Simulation summary

crystal	system	method	remark	molecular ΔE_ads (negative for binding) [eV]
O-terminated TiN(111) with 1 ML O on the sites of the next N layer and H on 1/3 of the O atoms	RuO4 adsorbed, 0.93 nm² supercell	rev-vdW-DF2//r²SCAN+rVV10	not checked against measurements; includes a rearrangement of the surface	-2.76
pristine Ru(0001)	thiophene adsorbed, 1.01 nm² supercell	optB88-vdW//r²SCAN+rVV10	not checked against measurements	-2.44
pristine Mo(110)	MoO2Cl2 adsorbed on a full inhibitor layer of phenol (bound by phenol → C6H5O* + ½ H2; 2.6 per nm²), less one molecule per cell,, 1.54 nm² supercell	r²SCAN+rVV10	not checked against measurements	-5.13
amorphous TiO2 film surface with an areal OH density of 4.1/nm²	MoCl5 adsorbed on a full inhibitor layer of bis(dimethylamino)dimethylsilane (bound by SiMe2(NMe2)2 + H* → SiC4H12N* + C2H7N; 2.0 per nm²), 1.46 nm² supercell	rev-vdW-DF2//r²SCAN+rVV10	not checked against measurements; one patch of a glass that a learned potential made; the adsorbed precursor is ionized, so this holds only at about one per cell	-0.74
amorphous Al2O3 film surface with an areal OH density of 7.2/nm²	WCl5 adsorbed on a full inhibitor layer of acetic acid (bound by AcOH + OH* → C2H3O2* + H2O; 5.4 per nm²), 1.11 nm² supercell	optB88-vdW//r²SCAN+rVV10	not checked against measurements; one patch of a glass that a learned potential made; the reference layer relaxed to a lower form; the slab has a lower form	-1.40
(0001) surface of β-Si3N4 with 6.0 OH and 6.0 NH groups per square nanometre	(1,3-cyclohexadiene)(p-cymene)ruthenium adsorbed, 1.50 nm² supercell	ωB97M-V//r²SCAN+rVV10	not checked against measurements; the slab has a lower form	-1.02
pristine Cu(111)	tetrakis(dimethylamido)hafnium adsorbed on a full inhibitor layer of pyrrole (bound by pyrrole → C4H4N* + ½ H2; 4.0 per nm²), 1.48 nm² supercell	r²SCAN+rVV10	not checked against measurements	-0.83
pristine W(110)	Mo(C6H6)2 adsorbed on a full inhibitor layer of acetylacetone (enol) (bound by Hacac → C5H7O2* + ½ H2; 2.7 per nm²), less one molecule per cell,, 1.48 nm² supercell	optB88-vdW//r²SCAN+rVV10	not checked against measurements; a structure isn't fully relaxed	-1.36
amorphous SiO2 film surface with an areal OH density of 4.1/nm²	pentakis(dimethylamido)tantalum adsorbed, 1.45 nm² supercell	optB88-vdW//r²SCAN+rVV10	not checked against measurements; one patch of a glass that a learned potential made; the slab has a lower form	-1.49
Cl-capped silicon (100)-(2×1) surface, one Cl on each atom of the dimers	B2H6 adsorbed, 1.18 nm² supercell	rev-vdW-DF2//r²SCAN+rVV10	not checked against measurements	-0.17
amorphous InGaZnO4 film surface with an areal OH density of 6.9/nm²	tricarbonyl(trimethylenemethane)ruthenium adsorbed on a full inhibitor layer of butanethiol (bound by BuSH + OH* → C4H9S* + H2O; 5.2 per nm²), 1.16 nm² supercell	rev-vdW-DF2//r²SCAN+rVV10	not checked against measurements; one patch of a glass that a learned potential made; the slab has a lower form	-0.48
hydroxylated monoclinic ZrO2(-111) facet bearing 4.5 bridging OH groups per square nanometer	tricarbonyl(trimethylenemethane)ruthenium adsorbed on a full inhibitor layer of (dimethylamino)trimethylsilane (bound by SiMe3(NMe2) + H* → SiC3H9* + C2H7N; 3.0 per nm²), less one molecule per cell,, 1.33 nm² supercell	ωB97M-V//r²SCAN+rVV10	not checked against measurements	-0.86